Q: What does r²SCAN+rVV10//rev-vdW-DF2 give for the elementary step O<sub>3</sub>* → O<sub>2</sub>* + O* on Ru(0001) precovered with 1.9 cyclopentadienyl groups per nm² (A = 1.59 nm²) (remark: the same calculation in rev-vdW-DF2 missed its lab check on clean surfaces' barriers; no saddle, as the path falls straight to the products; a reactant or product has no intact minimum)?
A: The apparent activation energy along the proposed path, relative to the reactant in the gas phase is -4.17 eV.

Task: estimate the r²SCAN+rVV10//rev-vdW-DF2 result for dissociation of adsorbed Al(CH<sub>3</sub>)<sub>2</sub>I into adsorbed Al(CH<sub>3</sub>)<sub>2</sub> and an adsorbed I atom on Al-terminated γ-TiAl(110) (remark: the same calculation in rev-vdW-DF2 missed its lab check; no saddle, as the path falls straight to the products; the slab's lower magnetic state isn't used; a reactant or product has no intact minimum; further bonds break past the saddle).
Answer: apparent activation energy along the proposed path, relative to the reactant in the gas phase -1.52 eV

Task: estimate the rev-vdW-DF2 result for Si<sub>2</sub>H<sub>6</sub>(ads) → SiH<sub>3</sub>SiH<sub>2</sub>(ads) + H(ads) on Si-terminated Mo<sub>5</sub>Si<sub>3</sub>(110) (remark: this method missed its lab check; it probably has a faster way to split; no saddle, as the path falls straight to the products; a reactant or product has no intact minimum).
Answer: apparent activation energy along the proposed path, relative to the reactant in the gas phase -1.33 eV

Task: estimate the r²SCAN+rVV10//rev-vdW-DF2 result for the elementary step Si<sub>2</sub>H<sub>6</sub>_ad → 2 SiH<sub>3</sub>_ad on Si-terminated TaSi<sub>2</sub>(10-12) (remark: the same calculation in rev-vdW-DF2 missed its lab check; it probably has a faster way to split; no saddle, as the path falls straight to the products).
Answer: apparent activation energy along the proposed path, relative to the reactant in the gas phase -1.37 eV

Q: What does RPBE//rev-vdW-DF2 give for the reaction SiH3Cl* → SiH3* + Cl* on Si-terminated IrSi(011) (axes b < a < c) (remark: no saddle, as the path falls straight to the products; further bonds break past the saddle)?
A: The apparent activation energy along the proposed path, relative to the reactant in the gas phase is 0.26 eV.

Task: estimate the optB88-vdW//rev-vdW-DF2 result for the reaction MoF6* → MoF5* + F* on Mo(321) (remark: the same calculation in rev-vdW-DF2 missed its lab check; it probably has a faster way to split; no saddle, as the path falls straight to the products; a reactant or product has no intact minimum; further bonds break past the saddle).
Answer: apparent activation energy along the proposed path, relative to the reactant in the gas phase -3.59 eV

Task: estimate the RPBE//rev-vdW-DF2 result for the dissociation of adsorbed SiH<sub>2</sub>Cl<sub>2</sub> into adsorbed SiHCl<sub>2</sub> and H on Rh(111) (remark: it probably has a faster way to split; no saddle was found on the path; a reactant or product has no intact minimum).
Answer: apparent activation energy along the proposed path, relative to the reactant in the gas phase 0.23 eV

Q: What does rev-vdW-DF2 give for SiH<sub>2</sub>I<sub>2</sub>* → SiH<sub>2</sub>I* + I* on Si-terminated C54-TiSi<sub>2</sub>(111) with 17.6 Ti/nm² preadsorbed (A = 1.36 nm²) (remark: this method missed its lab check on clean surfaces' barriers; no saddle, as the path falls straight to the products; a reactant or product has no intact minimum; further bonds break past the saddle)?
A: The apparent activation energy along the proposed path, relative to the reactant in the gas phase is -5.40 eV.